r2SCAN+rVV10 predicts that Rb4MnAs2S8 in P-1 has a mean Bader atomic volume of rubidium of 28.0 Å³, a mean Bader atomic volume of manganese of 12.2 Å³, a mean Bader atomic volume of arsenic of 13.9 Å³ and a mean Bader atomic volume of sulfur of 33.4 Å³.
DFT-r2SCAN predicts that TiIrAl in P63/mmc, No. 194 has a mean Bader atomic volume of titanium of 10.0 Å³, a mean Bader atomic volume of iridium of 28.2 Å³ and a mean Bader atomic volume of aluminum of 6.3 Å³.
r2SCAN+U gives Mg(VO)2(PO4)2 in P21/c a mean Bader atomic volume of magnesium of 4.7 Å³, a mean Bader atomic volume of vanadium of 7.2 Å³, a mean Bader atomic volume of phosphorus of 2.7 Å³ and a mean Bader atomic volume of oxygen of 14.6 Å³.
DFT-r2SCAN predicts that augelite Al2(PO4)(OH)3 has a mean Bader atomic volume of aluminum of 3.3 Å³, a mean Bader atomic volume of hydrogen of 1.7 Å³, a mean Bader atomic volume of phosphorus of 2.7 Å³ and a mean Bader atomic volume of oxygen of 15.6 Å³.
r2SCAN+rVV10 predicts that Ce2NSBr2 in Pmc21 has a mean Bader atomic volume of cerium of 18.7 Å³, a mean Bader atomic volume of nitrogen of 14.3 Å³, a mean Bader atomic volume of sulfur of 25.0 Å³ and a mean Bader atomic volume of bromine of 37.6 Å³.
DFT-r2SCAN predicts that Ba2CuGe3 in Fmmm has a mean Bader atomic volume of barium of 28.2 Å³, a mean Bader atomic volume of copper of 20.5 Å³ and a mean Bader atomic volume of germanium of 27.7 Å³.
DFT-r2SCAN predicts that V4Cr3 in Cm, No. 8 has a mean Bader atomic volume of vanadium of 12.0 Å³ and a mean Bader atomic volume of chromium of 13.6 Å³.
DFT-r2SCAN predicts that YMg5Pd6 in P2/m has a mean Bader atomic volume of yttrium of 13.9 Å³, a mean Bader atomic volume of magnesium of 5.7 Å³ and a mean Bader atomic volume of palladium of 26.5 Å³.